4H-carborundum, zinc incorporated on the silicon sublattice, 4H polytype, hexagonal (h) Si site, charge -2, no free-carrier scattering, 1e20 defects/cm³ | HSE06 (partly with r2SCAN force constants) + T-matrix and Boltzmann transport (remark: the same calculation in r2SCAN missed its lab check on dopants that give free carriers; from a small supercell, whose images affect the defect strongly) | mean phonon-defect scattering rate from the mass change alone (2 THz): 0.14 ns⁻¹ | mean phonon-defect scattering rate from the mass change alone (3 THz): 0.85 ns⁻¹ | mean phonon-defect scattering rate from the mass change alone (4 THz): 3.6 ns⁻¹ | mean phonon-defect scattering rate from the mass change alone (6 THz): 56 ns⁻¹ | mean phonon-defect scattering rate from the mass change alone (8 THz): 120 ns⁻¹ | mean phonon-defect scattering rate from the mass change alone (12 THz): 53 ns⁻¹